First-principles data

Calculations on the surface step Mo(CH₂CHCH₂)* + O* → Mo* + CH₂CH(CH₂)O* on a Mo(321) surface with rev-vdW-DF2 (remark: the saddle is only one stage's, and another may be higher; DFT didn't follow the whole path) yield a length of the breaking Mo-C bond in the transition state of 3.16 Å, a C-O bond length in the transition state (forming bond) of 1.78 Å, an imaginary frequency of the transition state (magnitude, rigid slab) of 453 cm-1, a Bader charge on the adsorbate in the transition state (net) of -1.58 e and a ZPE correction to the forward barrier of -0.02 eV.